First-principles data

With DD-PBE0 on HSE06 geometries, we obtain for the Y_Zr-Mg_Zr complex in monoclinic ZrO₂ (charge 0, spin 1/2, about C1 symmetry, nucleus: Mg with 6 O at 1.98 to 2.30 Å, part of the defect, 2.3 Å from the atom with the most spin) (remark: the isotropic part lacks core polarization) an A_iso(²⁵Mg) of 0.47 MHz and a ²⁵Mg axial hyperfine parameter b (A∥ = a + 2b) of -0.28 MHz.
With r2SCAN on HSE06 geometries, we obtain for the V_O-Na_Mg complex in MgO (charge 0, spin 1/2, about C4v symmetry, nucleus: Mg with 5 O at 2.03 to 2.09 Å, with the most spin) (remark: the isotropic part lacks core polarization) an A_iso(²⁵Mg) of -15.1 MHz and a ²⁵Mg axial hyperfine parameter b (A∥ = a + 2b) of -1.84 MHz.
Calculations on the Mg_Ti-F_O complex in anatase TiO₂ (charge 0, spin 1/2, about C2v symmetry, nucleus: Mg with 5 O at 2.03 to 2.17 Å and 1 F at 2.08 Å, part of the defect, 2.17 Å from the atom with the most spin) with hybrid DFT (HSE06) (remark: this charge is never the stable one; the isotropic part lacks core polarization) yield an A_iso(²⁵Mg) of 1.51 MHz and a ²⁵Mg axial hyperfine parameter b (A∥ = a + 2b) of -0.26 MHz.
With hybrid DFT (HSE06), we obtain for Mg on Ga's site next to a vacancy of P in zinc-blende GaP [F-43m] (charge +1, spin 1/2, about C3v symmetry, nucleus: Mg with 3 P at 2.46 Å, part of the defect, 3.95 Å from the atom with the most spin) (remark: this charge is never the stable one; the isotropic part lacks core polarization) an A_iso(²⁵Mg) of -5.07 MHz and a ²⁵Mg axial hyperfine parameter b (A∥ = a + 2b) of -1.39 MHz.
Calculations on Mg on Al's site next to interstitial Cu in alpha-Al2O3 [R-3c] (charge -1, spin 1/2, about C3 symmetry, nucleus: Mg with 6 O at 1.91 to 2.20 Å, part of the defect, 2.48 Å from the atom with the most spin) with PBEsol on HSE06 geometries (remark: this charge is never the stable one; the isotropic part lacks core polarization) yield an A_iso(²⁵Mg) of -1.32 MHz and a ²⁵Mg axial hyperfine parameter b (A∥ = a + 2b) of -0.06 MHz.
With r2SCAN on HSE06 geometries, we obtain for B on C's site next to Mg on Si's site in 4H-SiC [P63mc] (4H polytype, charge 0, spin 1/2, on the hexagonal site of Si and the quasi-cubic site of C, about C1 symmetry, nucleus: Mg with 3 C at 2.05 to 2.15 Å and 1 B at 2.29 Å, part of the defect, 2.15 Å from the atom with the most spin) (remark: this charge is never the stable one; the isotropic part lacks core polarization) an A_iso(²⁵Mg) of 7.88 MHz and a ²⁵Mg axial hyperfine parameter b (A∥ = a + 2b) of -2.72 MHz.
Calculations on the Mg_Hf-C_O complex in monoclinic HfO₂ (charge +1, spin 1/2, on the O site with 3 Hf at a mean 2.08 Å, about C1 symmetry, nucleus: Mg with 6 O at 1.97 to 2.46 Å and 1 C at 2.16 Å, part of the defect, 2.16 Å from the atom with the most spin) with r2SCAN on HSE06 geometries (remark: the isotropic part lacks core polarization) yield an A_iso(²⁵Mg) of -13.5 MHz and a ²⁵Mg axial hyperfine parameter b (A∥ = a + 2b) of -1.94 MHz.
Calculations on the Mg_B-C_B complex in cubic BN (charge +1, spin 1/2, about Cs symmetry, nucleus: Mg with 4 N at 1.83 to 1.85 Å, part of the defect, 1.85 Å from the atom with the most spin) with hybrid DFT (HSE06) (remark: the isotropic part lacks core polarization) yield an A_iso(²⁵Mg) of 7.09 MHz and a ²⁵Mg axial hyperfine parameter b (A∥ = a + 2b) of -3.90 MHz.
Calculations on Al on C's site next to Mg on C's site in C [Fd-3m] (charge +1, spin 1, about C3v symmetry, nucleus: Mg with 6 C at 1.99 to 2.25 Å and 1 Al at 2.12 Å, part of the defect, 1.99 Å from the atom with the most spin) with DD-PBE0 on HSE06 geometries (remark: the isotropic part lacks core polarization) yield an A_iso(²⁵Mg) of 12.4 MHz and a ²⁵Mg axial hyperfine parameter b (A∥ = a + 2b) of 1.69 MHz.
Calculations on Ge on Al's site next to Mg on Al's site in wurtzite AlN [P63mc] (charge -1, spin 1/2, about C1 symmetry, nucleus: Mg with 4 N at 2.02 to 2.06 Å, part of the defect, 3.24 Å from the atom with the most spin) with PBEsol on HSE06 geometries (remark: this charge is never the stable one; the isotropic part lacks core polarization) yield an A_iso(²⁵Mg) of -0.19 MHz and a ²⁵Mg axial hyperfine parameter b (A∥ = a + 2b) of -0.05 MHz.